Calculated properties

Crystal  Case  Method  Remark  Result
hydroxylated α-Al2O3 (0001) facet with bridge-bonded OH at a surface concentration of 15.3/nm²  N atom (in C4H12N2Sb; bonded to 2 C and Sb; accepting an H bond from O; one of 2 alike) of the adsorbed product of the step O-H* + Sb(NMe2)3 → O-Sb(NMe2)2* + HNMe2, coverage 0.73 per nm²  r²SCAN ΔSCF on r²SCAN+rVV10 geometries  not checked against measurements; the product may have lower forms  initial-state part of the N 1s shift (relative to N bonded to 2 C and Sb in gaseous Sb(NMe2)3) -0.04 eV
bare Cu(111)  N atom (bonded to 2 C and Ti; N-C 1.45 Å, N-Ti 1.94 Å) of intact adsorbed Ti(NMe2)4, coverage 0.67 per nm²  r²SCAN ΔSCF on r²SCAN+rVV10 geometries  not checked against measurements  initial-state part of the N 1s shift (relative to N bonded to 2 C and Ti in gaseous Ti(NMe2)4, after adding the adsorbate-free surface's work function) 1.89 eV
Ru(0001), with a full layer of H in fcc hollows  N atom (in a molecule with no bond to the surface; bonded to 2 C and Si) of intact adsorbed trimethyl(pyrrolidino)silane, coverage 0.99 per nm²  r²SCAN ΔSCF on r²SCAN+rVV10 geometries  not checked against measurements  initial-state part of the N 1s shift (relative to N bonded to 2 C and Si in gaseous SiMe3(NC4H8), after adding the adsorbate-free surface's work function) 0.94 eV